DFT results

Within HSE06, the (11-20) surface of CsLaSTe (R3m) (6.7 Å film) is found to have a computed E<sub>g</sub>^dir of 2.239 eV. Within HSE06, a (11-20) slab of AlAuTi (ca. 11 Å thick, outermost aluminum exchanged for gallium) is found to have a computed energy gap of 0.0 eV.